Calculated properties

rhombohedral caesium lead fluoride by r2SCAN → (e31,f²/ε)_max 7.9 GPa
BaAgAuGeSe₄ [C2] by r²SCAN+rVV10 and r²SCAN → (e31,f²/ε)_max 1.1 GPa
NbSb₃(PO₄)₆ [R3] by r2SCAN → (e31,f²/ε)_max 3.8 GPa
TeOF2 [P21] by r²SCAN+rVV10 and r²SCAN → (e31,f²/ε)_max 7.9 GPa